First-principles data

Ge5SiC2 (space group P3m1), (11-20) surface, 3.6 Å film by PET-OMAD-S (machine-learned potential) => γ_surf 0.65 J/m²
Fe2Ni(10-11) slab (space group P-3m1), 7.9 Å thick film by DFT (PBEsol) => γ_surf 2.43 J/m²
ordered GaP0.6As0.4(11-20) slab (space group R3m), 4.0 Å thick film by DFT (PBE) => γ_surf 0.50 J/m²
CoCu (space group P63/mmc), (10-10) surface, 4.3 Å film by RPBE (remark: doubtful: it includes the strain energy of another functional's geometry) => γ_surf 1.99 J/m²
RuCoPtNi(110) slab (space group P4mm), 3.7 Å thick film by r2SCAN meta-GGA (remark: doubtful: it includes the strain energy of another functional's geometry) => γ_surf 2.38 J/m²
disilicon carbide(010) slab (space group C2221), 11.0 Å thick film by r2SCAN meta-GGA (remark: doubtful: it includes the strain energy of another functional's geometry) => γ_surf 1.54 J/m²
Ni2GaAs(100) slab (space group Pmn21), 3.5 Å thick film by DFT-LDA => γ_surf 1.50 J/m²
TiNbGe2Si2(110) slab (space group F222), 4.2 Å thick film by rev-vdW-DF2 (remark: doubtful: it includes the strain energy of another functional's geometry) => γ_surf 1.43 J/m²
rutile tin(IV) oxide(001) slab (space group P42/mnm), 6.4 Å thick film by rigid-ion Morse (force field) => γ_surf 2.42 J/m²
wurtzite AlP (space group P63mc), (10-10) surface, 16.7 Å film by PET-MAD-S 1.6 (machine-learned potential) => γ_surf 0.89 J/m²
LiH (space group Fm-3m), (110) surface, 11.4 Å film by MACE-MPA-0 (machine-learned potential) => γ_surf 0.92 J/m²
trigonal tellurium(0001) slab (space group P3121), 6.0 Å thick film by MACE-MPA-0 (machine-learned potential) (remark: doubtful) => γ_surf 0.27 J/m²
lanthanum orthoantimonate(001) slab (space group Pbcn), 7.7 Å thick film by MACE-MPA-0 (machine-learned potential) => γ_surf 1.13 J/m²
RhCo(11-20) slab (space group R-3m), 9.1 Å thick film by DFT (PBE) (remark: doubtful: it includes the strain energy of another functional's geometry) => γ_surf 2.20 J/m²
molybdenum(111) slab (space group Im-3m), 10.0 Å thick film by CHGNet 0.3.0 (machine-learned potential) => γ_surf 2.40 J/m² [measured: Mo (Im-3m): mean surface energy = 1.96 J/m² (solid at melting point)]
ordered Ge0.5Sn0.5S0.5Te0.5(11-20) slab (space group R3m), 4.2 Å thick film by PET-MAD-S 1.6 (machine-learned potential) => γ_surf 0.21 J/m²
ordered Mg0.5Zn0.5O(11-20) slab (space group R-3m), 7.5 Å thick film by PW91 => γ_surf 2.02 J/m²
RuNiSi2(100) slab (space group Pmn21), 9.0 Å thick film by r2SCAN meta-GGA => γ_surf 2.17 J/m²
CoFe(100) slab (space group Cmmm), 5.6 Å thick film by DFT (PBEsol) => γ_surf 2.90 J/m²
VMo2GeSi5 (space group Cm), (010) surface, 6.8 Å film by SevenNet-0 (machine-learned potential) => γ_surf 1.18 J/m²
zinc-blende aluminium arsenide(110) slab (space group F-43m), 18.1 Å thick film by WC (remark: doubtful: it includes the strain energy of another functional's geometry) => γ_surf 0.85 J/m²
W2MoSi6(100) slab (space group Fmmm), 6.8 Å thick film by r2SCAN meta-GGA => γ_surf 2.38 J/m²
Hf2ZrCN (space group R3m), (11-20) surface, 9.7 Å film by r2SCAN meta-GGA => γ_surf 2.70 J/m²
ordered Sc0.5In0.5N(110) slab (space group P4/mmm), 11.5 Å thick film by DFT (PBEsol) (remark: doubtful: it includes the strain energy of another functional's geometry) => γ_surf 1.11 J/m²
nickel monoaluminide(11-20) slab (space group R-3m), 8.1 Å thick film by EAM (force field) => γ_surf 1.72 J/m²
YGaO3(001) slab (space group C2/m), 12.0 Å thick film by DFT (PBE) (remark: doubtful: it includes the strain energy of another functional's geometry) => γ_surf 1.37 J/m²
Cu2TlSe2(101) slab (space group I4/mmm), 7.3 Å thick film by r2SCAN meta-GGA (remark: doubtful: it includes the strain energy of another functional's geometry) => γ_surf 0.36 J/m²
silicon(IV) oxide(010) slab (space group Cc), 13.1 Å thick film by Vashishta (force field) => γ_surf 0.21 J/m² [measured: SiO2 (amorphous): mean surface energy = 0.259 J/m² (296 K, surface in air, HF solution calorimetry)]
silver indium ditelluride(11-20) slab (space group R3m), 6.6 Å thick film by revPBE (remark: doubtful: it includes the strain energy of another functional's geometry) => γ_surf 0.03 J/m²
PdNiSi2(010) slab (space group Pmn21), 16.1 Å thick film by vdW-DF2 (remark: doubtful: it includes the strain energy of another functional's geometry) => γ_surf 1.14 J/m²
rock-salt InN (space group Fm-3m), (001) surface, 11.6 Å film by DFT (PBEsol) => γ_surf 0.93 J/m²
PbGe(110) slab (space group F-43m), 18.2 Å thick film by DFT (PBE) => γ_surf 0.52 J/m²